DFT results

Compound, Symmetry, Case, Functional, Remark, Result
C₃FN, P2₁/m, -, HSE06+D3, -, density 1.403 g/cm³; mean distance to the nearest neighbour 1.194 Å; lattice constant a 4.384 Å; mean distance from the F site to its first shell of neighbours 1.261 Å
CuAs₃O₈, C2/m, -, r²SCAN+rVV10, -, volume 12 Å³ per atom
SrAg₂P₂, I4/mmm, -, HSE06, doubtful: it includes the strain energy of another functional's geometry, formation energy -0.5 eV per atom
Sr₂AuAs, R3̄m, -, MACE-MPA-0 (machine-learned potential), -, volume 33 Å³ per atom
In₂Ga₆Se₇S, P3m1, -, r²SCAN+D3(BJ), -, hole mass (harmonic mean over directions) 0.333 m_e
Fe₂PtPd, Cmmm, -, r2SCAN, -, bulk modulus 198 GPa
CdNbPd₂, P4/mmm, -, HSE06, -, lowest optical phonon at the zone centre (negative if imaginary) 99.18 cm⁻¹
W₂GaC, R3m, -1.2% biaxial strain in the (0001) plane, PET-OMAD-S (machine-learned potential), without LO-TO splitting, highest zone-center phonon frequency 685 cm⁻¹
MgZn₃Zr₄Rh₄, I4mm, -, HSEsol, -, volume 16 Å³ per atom
Y3As2Bi, P-3m1, +1.6% biaxial strain in the (0001) plane, r2SCAN, -, lattice constant a 4.275 Å; lattice constant c 10.35 Å; density 6.338 g/cm³; mean distance to the nearest neighbour 2.978 Å; shortest distance from Bi to its first shell of neighbours 3.135 Å; longest distance from Bi to its first shell of neighbours 3.135 Å
ZnSnBr₆, R3̄, -, HSE06, -, calculated smallest direct gap 1.833 eV
iridium, -, "-2.25% uniaxial strain along [111], other dimensions held", GFN1-xTB (tight binding), -, "energy relative to the unstrained cell 8.579 meV/atom; uniaxial stress, positive in tension -8.882 GPa"
NiCu₃Ag₂, P3̄m1, -, HSE06, -, density of states within about 0.2 eV of the Fermi level 0.328 states/eV per atom
AgCuHgSiS₄, I4̄, -, PET-OMat-S (machine-learned potential), -, volume 21 Å³ per atom
CrB-type YGe, -, -, MS0, -, volume 23 Å³ per atom
ZrPd₂Au, I4/mmm, -, PBEsol, -, formation energy -0.8 eV per atom
TaVWRu, P4mm, -, r2SCAN, -, density of states within about 0.2 eV of the Fermi level 0.418 states/eV per atom; mean Fermi velocity 3.553 10⁵ m/s
Sr2Ag2Se3, C2/m, -, PBEsol, -, volume 25 Å³ per atom
SrLa₂Zn₃, P4/mmm, on the lattice of CaLa2Zn3, PBEsol, -, "resistivity times mean free path, ρλ (along c) 22.80 10⁻¹⁶ Ω m²"
NaPbSb, F4̄3m, -, PBEsol, -, volume 34 Å³ per atom
Ca4AuGa, P4/mmm, -, LDA+SOC, -, density of states within about 0.2 eV of the Fermi level 0.704 states/eV per atom
WZnAl₂, I4̄m2, +2% biaxial strain in the (001) plane, HSE06, -, lowest optical phonon at the zone centre (negative if imaginary) 141.2 cm⁻¹
TaWMoAs₃, R3, on the lattice of TaWMoP3, HISS+SOC, -, calculated band gap 0.0 eV
Ti₂Pd₂GeSi, R3m, -, LDA, -, volume 16 Å³ per atom